Calculated properties

At the PET-OMat-S (machine-learned potential) level, ordered Sc0.4In0.4Al0.2N (R3m) (+1.2% biaxial strain in the (0001) plane) shows a ΔE vs. the undeformed cell of 4.455 meV per atom and a mean in-plane normal stress in the tension-positive convention of 5.023 GPa.